Within r2SCAN+rVV10, a Ru atom (bonded to 9 C, and to Al of the surface) of intact adsorbed Ru(EtCp)2 on pristine AlN(10-10) (adsorbate coverage of 0.59 per nm²) (remark: partly dissociated, with a bond stretched by over 18%) is found to have a d_min(Ru–C) of 2.15 Å, a distance from Ru to its farthest bonded C neighbor of 2.23 Å, a r(Ru_ads–Al_surf) of 2.63 Å and a z coordinate relative to the highest non-hydrogen atom of the slab without adsorbate of 2.9 Å.